Calculated properties

binary-encounter-Bethe (BEB) theory on G0W0 levels//ωB97X-D3(BJ) run on gaseous LuH2, name: lutetium dihydride (remark: not checked against measurements) finished: total cross section for ionization by electron impact at 50 eV = 6.36 Å², total cross section for ionization by electron impact at 70 eV = 6.44 Å², total cross section for ionization by electron impact at 100 eV = 6.17 Å², total cross section for ionization by electron impact at 200 eV = 5.05 Å², total cross section for ionization by electron impact at 500 eV = 3.38 Å², total cross section for ionization by electron impact at 1000 eV = 2.31 Å²
binary-encounter-Bethe (BEB) theory on G0W0 levels//ωB97X-D3(BJ) run on gaseous P(SH)2, name: bis(sulfanyl)phosphorus (remark: not checked against measurements) finished: total cross section for ionization by electron impact at 50 eV = 12.5 Å², total cross section for ionization by electron impact at 70 eV = 12.5 Å², total cross section for ionization by electron impact at 100 eV = 11.5 Å², total cross section for ionization by electron impact at 200 eV = 8.47 Å², total cross section for ionization by electron impact at 500 eV = 4.67 Å², total cross section for ionization by electron impact at 1000 eV = 2.76 Å²
binary-encounter-Bethe (BEB) theory on G0W0 levels//ωB97X-D3(BJ) run on gaseous ScH2, name: scandium dihydride (remark: not checked against measurements) finished: total cross section for ionization by electron impact at 50 eV = 6.06 Å², total cross section for ionization by electron impact at 70 eV = 5.99 Å², total cross section for ionization by electron impact at 100 eV = 5.56 Å², total cross section for ionization by electron impact at 200 eV = 4.19 Å², total cross section for ionization by electron impact at 500 eV = 2.39 Å², total cross section for ionization by electron impact at 1000 eV = 1.43 Å²
binary-encounter-Bethe (BEB) theory on G0W0 levels//ωB97X-D3(BJ) run on gaseous SrF, name: strontium monofluoride (remark: not checked against measurements) finished: total cross section for ionization by electron impact at 50 eV = 6.09 Å², total cross section for ionization by electron impact at 70 eV = 5.84 Å², total cross section for ionization by electron impact at 100 eV = 5.34 Å², total cross section for ionization by electron impact at 200 eV = 4.04 Å², total cross section for ionization by electron impact at 500 eV = 2.35 Å², total cross section for ionization by electron impact at 1000 eV = 1.42 Å²
binary-encounter-Bethe (BEB) theory on G0W0 levels//ωB97X-D3(BJ) run on gaseous ZnEt(NEtMe), name: ethyl(ethylmethylamido)zinc (remark: not checked against measurements) finished: total cross section for ionization by electron impact at 50 eV = 19.1 Å², total cross section for ionization by electron impact at 70 eV = 20.4 Å², total cross section for ionization by electron impact at 100 eV = 20.1 Å², total cross section for ionization by electron impact at 200 eV = 16.5 Å², total cross section for ionization by electron impact at 500 eV = 10.1 Å², total cross section for ionization by electron impact at 1000 eV = 6.29 Å²
binary-encounter-Bethe (BEB) theory on Hartree-Fock orbitals with an ωB97M-V threshold run on gaseous V(OH)(OEt)3, name: triethoxo(hydroxo)vanadium (remark: not checked against measurements) finished: total cross section for ionization by electron impact at 50 eV = 21.8 Å², total cross section for ionization by electron impact at 70 eV = 24.1 Å², total cross section for ionization by electron impact at 100 eV = 24.3 Å², total cross section for ionization by electron impact at 200 eV = 20.3 Å², total cross section for ionization by electron impact at 500 eV = 12.4 Å², total cross section for ionization by electron impact at 1000 eV = 7.65 Å²
binary-encounter-Bethe (BEB) theory on G0W0 levels//ωB97X-D3(BJ) run on gaseous NiCp2, name: bis(cyclopentadienyl)nickel (remark: not checked against measurements) finished: total cross section for ionization by electron impact at 50 eV = 26.4 Å², total cross section for ionization by electron impact at 70 eV = 28.0 Å², total cross section for ionization by electron impact at 100 eV = 27.5 Å², total cross section for ionization by electron impact at 200 eV = 22.4 Å², total cross section for ionization by electron impact at 500 eV = 13.7 Å², total cross section for ionization by electron impact at 1000 eV = 8.45 Å²
binary-encounter-Bethe (BEB) theory on G0W0 levels//ωB97X-D3(BJ) run on gaseous In(NEtMe)3, name: tris(ethylmethylamido)indium (remark: not checked against measurements) finished: total cross section for ionization by electron impact at 50 eV = 37.8 Å², total cross section for ionization by electron impact at 70 eV = 39.9 Å², total cross section for ionization by electron impact at 100 eV = 38.8 Å², total cross section for ionization by electron impact at 200 eV = 30.9 Å², total cross section for ionization by electron impact at 500 eV = 18.2 Å², total cross section for ionization by electron impact at 1000 eV = 11.1 Å²
binary-encounter-Bethe (BEB) theory on G0W0 levels//ωB97X-D3(BJ) run on gaseous Co(acac)(CO), name: (acetylacetonato)(carbonyl)cobalt (remark: not checked against measurements) finished: total cross section for ionization by electron impact at 50 eV = 20.7 Å², total cross section for ionization by electron impact at 70 eV = 22.6 Å², total cross section for ionization by electron impact at 100 eV = 22.8 Å², total cross section for ionization by electron impact at 200 eV = 19.4 Å², total cross section for ionization by electron impact at 500 eV = 12.2 Å², total cross section for ionization by electron impact at 1000 eV = 7.62 Å²
binary-encounter-Bethe (BEB) theory on G0W0 levels//ωB97X-D3(BJ) run on gaseous ZrH, name: zirconium monohydride (remark: not checked against measurements; a ground state's spin is unsure) finished: total cross section for ionization by electron impact at 50 eV = 8.25 Å², total cross section for ionization by electron impact at 70 eV = 7.91 Å², total cross section for ionization by electron impact at 100 eV = 7.16 Å², total cross section for ionization by electron impact at 200 eV = 5.21 Å², total cross section for ionization by electron impact at 500 eV = 2.89 Å², total cross section for ionization by electron impact at 1000 eV = 1.71 Å²
binary-encounter-Bethe (BEB) theory on G0W0 levels//ωB97X-D3(BJ) run on gaseous PdMe, name: methylpalladium (remark: not checked against measurements) finished: total cross section for ionization by electron impact at 50 eV = 10.7 Å², total cross section for ionization by electron impact at 70 eV = 11.1 Å², total cross section for ionization by electron impact at 100 eV = 10.8 Å², total cross section for ionization by electron impact at 200 eV = 8.76 Å², total cross section for ionization by electron impact at 500 eV = 5.26 Å², total cross section for ionization by electron impact at 1000 eV = 3.22 Å²
binary-encounter-Bethe (BEB) theory on G0W0 levels//ωB97X-D3(BJ) run on gaseous MnCp(CO)(PF3), name: carbonyl(cyclopentadienyl)(trifluorophosphine)manganese (remark: not checked against measurements; a ground state's spin is unsure) finished: total cross section for ionization by electron impact at 50 eV = 22.1 Å², total cross section for ionization by electron impact at 70 eV = 24.3 Å², total cross section for ionization by electron impact at 100 eV = 24.7 Å², total cross section for ionization by electron impact at 200 eV = 21.0 Å², total cross section for ionization by electron impact at 500 eV = 13.2 Å², total cross section for ionization by electron impact at 1000 eV = 8.19 Å²